monoclinic C3 Lu2 W2 (C2/m); r2SCAN meta-GGA; mean distance from the W site to its 4 nearest neighbours: 2.090 Å
monoclinic C3 Nb1 Ti2 W1 (Cm); DFT (PBEsol); mean distance from the W site to its 4 nearest neighbours: 2.112 Å
monoclinic C3 La2 W2 (C2/m); r2SCAN meta-GGA; mean distance from the W site to its 4 nearest neighbours: 2.102 Å
Zr4HfWN6 (C2/m); r2SCAN meta-GGA; mean distance from the W site to its 4 nearest neighbours: 2.087 Å